Calculated properties

At the B3LYP-D4/C-PCM with 12 explicit outer waters level, [Ti(H<sub>2</sub>NSO<sub>3</sub>)(OH)<sub>3</sub>(H<sub>2</sub>O)<sub>2</sub>]⁰(aq) (octahedral, singlet, ligand bound by 1 amide N; ligand, in any protonation state: sulfamate) shows a mean bond length from Ti to the ligand's amide N of 2.375 Å, a d<sub>avg</sub>(Ti–OH) of 1.835 Å, a Ti–water bond distance (avg.) of 2.138 Å, a H-bond count with outer waters (solute as donor) of 6 and a number of H-bonds accepted from outer-shell waters of 4.